First-principles data

ZrB2 [P6/mmm, hexagonal] (AlB2 structure, sheared on the (10-10) plane in the [0001] direction, all other stresses zero) was studied in RPBE (remark: the same calculation in r2SCAN missed its lab check; the crystal gives way abruptly), where its ideal shear strength (first peak of the true stress) equals 46.0 GPa. Within PBEsol, Ir [Fm-3m, cubic] ((111)[11-2] shear superimposed on a constant hydrostatic tensile stress of 2 GPa, other stress components relaxed, stress and strain relative to the hydrostatic state) (remark: not checked against measurements; in r2SCAN an instability sets in before the peak) is found to have an ideal shear strength (first peak of the true stress) of 20.3 GPa and an engineering shear strain at the peak stress of 15.2 %. Within HSE06 on r²SCAN geometries, an ordered alloy with C on 1 of 8 N sites in AlN [P63mc] (wurtzite structure, neutral Al8N7C cell of symmetry Cm, in shear on (10-10) along [-12-10], other stresses relaxed) (remark: not checked against measurements; the cell distorts with no load, and only one orientation of that was followed; earlier instabilities weren't tested) is found to have an ideal shear strength (estimated at r2SCAN's peak strain) of 17.0 GPa. Si [Fd-3m, cubic] ([11-2] shear on (111) at fixed hydrostatic p = 4 GPa, other σij relaxed, σ and ε taken with respect to the unsheared state at p) was studied in RPBE (remark: not checked against measurements), where its ideal shear strength (first peak of the true stress) equals 7.15 GPa and its engineering shear strain at the peak stress equals 28 %. Within HSE06 on r²SCAN geometries, GaN [P63mc] (wurtzite structure, under a constant hydrostatic pressure of 8 GPa, in shear on (0001) along [1-100], other stresses relaxed, stress and strain counted from the hydrostatic state) (remark: not checked against measurements) is found to have an ideal shear strength (estimated at r2SCAN's peak strain) of 21.2 GPa. Within PBEsol, Mo [Im-3m, cubic] ((110)[1-10] shear loading, all other σij = 0) (remark: the same calculation in r2SCAN missed its lab check) is found to have an ideal shear strength (first peak of the true stress) of 18.7 GPa. Within r2SCAN, Ta [Im-3m] (in shear on (110) along [001], other stresses relaxed) (remark: this method missed its lab check; in r2SCAN an instability sets in before the peak) is found to have an ideal shear strength (first peak of the true stress) of 15.8 GPa and a ratio of the ideal strength to the shear modulus of 0.217. Ru [P6_3/mmc, hexagonal] ([1-100] shear on (0001) at fixed hydrostatic p = 8 GPa, other σij relaxed, σ and ε taken with respect to the unsheared state at p) was studied in r2SCAN (remark: not checked against measurements), where its ideal shear strength (first peak of the true stress) equals 19.2 GPa and its engineering shear strain at the peak stress equals 12.2 %.